compound; symmetry; case; functional; remark; result; expt.
Sc2GaN3; Immm; -; GGA-PBEsol; -; theoretical electronic band gap 0.79 eV; -
antifluorite sodium sulfide; Fm-3m; biaxial ε∥ = +2%, (001) plane; GGA-PBEsol; -; K0 26 GPa; unstrained Na2S (antifluorite, Fm-3m): bulk modulus = 49.4 GPa
rock-salt barium selenide; Fm-3m; at a pressure of 4 GPa; TPSS; -; theoretical minimum direct band gap 2.085 eV; BaSe (NaCl structure, Fm-3m) at ambient pressure: smallest direct gap = 3.66 eV (2 K, at X)
Heusler ScPd2In; Fm-3m; -; DFT-LDA; -; "electronic DOS in a window of about ±0.2 eV centered on the Fermi energy 0.483 states/eV per atom; mean carrier speed at the Fermi energy 6.430 10⁵ m/s"; -
rock-salt hafnium nitride; Fm-3m; -; r²SCAN; -; ρ(300 K) 15.8 micro-ohm cm; resistivity = 33 μΩ cm (fcc)
Ti2VCN2; P3m1; -; r²SCAN+rVV10; -; electronic DOS in a window of about ±0.2 eV centered on the Fermi energy 0.438 states/eV per atom; -
TaHfN; P4/nmm; -; GGA-PBEsol; without LO-TO splitting; highest Γ-point phonon frequency 523 1/cm; -
TiIn2; I4/mmm; -; GGA-PBEsol; -; "mean carrier speed at the Fermi energy 3.818 10⁵ m/s; direction-averaged Drude plasma frequency 3.285 eV; ab-plane unscreened plasma frequency 3.552 eV; c-axis unscreened plasma energy 2.673 eV; (ρλ)_avg over directions 23.27 10⁻¹⁶ Ω m²; resistivity–mean free path product in the basal plane 21.37 10⁻¹⁶ Ω m²"; -
InAl3Sb4; R3m; -; GGA-PBEsol; doubtful; electron band mass 0.06 m₀; -
L12 MgAg3; Pm-3m; -2.4% biaxial strain in the (001) plane, other dimensions held; r²SCAN; doubtful; strain energy 12.50 meV per atom; -
GaAlN2; R3m; biaxial ε∥ = -0.8%, (0001) plane; GGA-PBE; -; electron band mass 0.23 m₀; -
WC-type niobium nitride; -; biaxial ε∥ = +1%, (11-20) plane; GGA-PBEsol; doubtful; ρ(300 K) 33.0 micro-ohm cm; unstrained NbN (cubic, Fm-3m): resistivity = 58 μΩ cm